Simulation summary

Within r²SCAN, 2H-gallium arsenide is found to have a magnetic moment of 0.0 μB per atom. KGe2V3O9 (P63/mmc) was studied in r²SCAN+U, where its magnetic moment equals 0.0 μB per atom. NdThCo<sub>4</sub> (Pmmm) was studied in r²SCAN (remark: 4f moments left out), where its magnetic moment equals 0.0 μB per atom. NiGaSn (F-43m) was studied in r²SCAN+rVV10, where its magnetic moment equals 0.0 μB per atom. MgV<sub>3</sub>O<sub>7</sub> (Pnma) was studied in r²SCAN+U (remark: the magnetic order is undecided), where its magnetic moment equals 0.0 μB per atom. Within r²SCAN, Cu<sub>2</sub>ZnSiTeSe<sub>3</sub> (Cm) is found to have a magnetic moment of 0.0 μB per atom. Within HSE06, Ag<sub>2</sub>HgO<sub>2</sub> (P4<sub>3</sub>2<sub>1</sub>2) is found to have a magnetic moment of 0.0 μB per atom. HfBeSi (P63/mmc) was studied in r²SCAN, where its magnetic moment equals 0.0 μB per atom. Within r²SCAN, In<sub>3</sub>PTe<sub>3</sub> (Pmn2<sub>1</sub>) is found to have a magnetic moment of 0.0 μB per atom. Within r²SCAN+D4, Ta<sub>8</sub>Al (I4/mmm) is found to have a magnetic moment of 0.0 μB per atom. Within r²SCAN+rVV10, Bi<sub>16</sub>O<sub>25</sub> (I-42m) is found to have a magnetic moment of 0.0 μB per atom. Within HSE06+D3, Ba<sub>2</sub>SeO<sub>5</sub> (Pnma) is found to have a magnetic moment of 0.0 μB per atom. Within r²SCAN, Fe<sub>3</sub>Co<sub>4</sub>Si (R-3m) is found to have a magnetic moment of 2.0 μB per atom. α-aluminum arsenate was studied in r²SCAN, where its magnetic moment equals 0.0 μB per atom. Within HSE06, ZrNbO<sub>4</sub>F (P222<sub>1</sub>) is found to have a magnetic moment of 0.0 μB per atom. MgZr<sub>5</sub>N<sub>6</sub> (C2/m) was studied in r²SCAN, where its magnetic moment equals 0.0 μB per atom. wurtzite-stannite Cu<sub>2</sub>HgSiSe<sub>4</sub> was studied in HSE06, where its magnetic moment equals 0.0 μB per atom. Within HSE06, Cu<sub>6</sub>MnTaSe<sub>8</sub> (F-43m) is found to have a magnetic moment of 0.0 μB per atom. Within r²SCAN, CoGa3 (P42/mnm) is found to have a magnetic moment of 0.0 μB per atom. TlGe3SbTe5 (R3m) was studied in r²SCAN+rVV10, where its magnetic moment equals 0.0 μB per atom. Within r²SCAN, Ni<sub>2</sub>Ir (Cmcm) is found to have a magnetic moment of 0.7 μB per atom. RaSrZr<sub>2</sub>O<sub>6</sub> (P4/mmm) was studied in r²SCANh, where its magnetic moment equals 0.0 μB per atom. PN2H (P212121) was studied in r²SCAN+rVV10, where its magnetic moment equals 0.0 μB per atom. MgSb<sub>2</sub> (I4<sub>1</sub>22) was studied in r²SCAN, where its magnetic moment equals 0.0 μB per atom. Sn<sub>5</sub>Se<sub>6</sub> (R-3m) was studied in optB86b-vdW, where its magnetic moment equals 0.0 μB per atom. Within r²SCAN+D4, AlGeSe<sub>3</sub> (R-3) is found to have a magnetic moment of 0.0 μB per atom. Within r²SCAN, CdAsP (Pna2<sub>1</sub>) is found to have a magnetic moment of 0.0 μB per atom. Within r²SCAN+rVV10, AuInTe<sub>2</sub> (I-42m) is found to have a magnetic moment of 0.0 μB per atom. Ge3As2P (C2/m) was studied in HSE06, where its magnetic moment equals 0.0 μB per atom. Within r²SCAN+rVV10, Li2TiAs2 (P-3m1) is found to have a magnetic moment of 0.0 μB per atom. Ac2Hg2Sn3 (C2/m) was studied in r²SCAN, where its magnetic moment equals 0.0 μB per atom. Within r²SCAN+U, BaFe(SO<sub>4</sub>)<sub>2</sub> (P-1) (remark: the magnetic order is undecided) is found to have a magnetic moment of 0.0 μB per atom.